| Crystal | Case | Functional | Remark | Result |
|---|---|---|---|---|
| HfO2 (polar orthorhombic Pca2₁) doped with Mg on 3.12% of the cation sublattice and charge-balanced by vacancies on 1.56% of O sites | (001)-oriented film, ε = +2% (biaxial), one Hf31MgO63 special quasirandom structure, monodomain, x1 along the long cell axis, x3 along P referenced to fluorite | DFT (PBEsol) | not checked against measurements | effective piezoelectric coefficient d33,f of a clamped film along the film normal -5.45 pm/V |
| amorphous In-Zn oxide (In:Zn = 1:1) | O atom (bonded to 3 In and 1 Zn; 2.59 Å from the defect) at an O vacancy holding two H (charge +2; as one H on metal and a hydroxyl; the missing O was bonded to 2 In and 1 Zn; nearest metals Zn at 1.9 Å, In at 2.0 Å, In at 2.3 Å, In at 3.2 Å and In at 3.4 Å) | r2SCAN meta-GGA | such values missed their lab check; a learned potential made the glass | ¹⁷O quadrupole coupling constant (C_Q) -2.41 MHz; quadrupolar asymmetry 0.33 |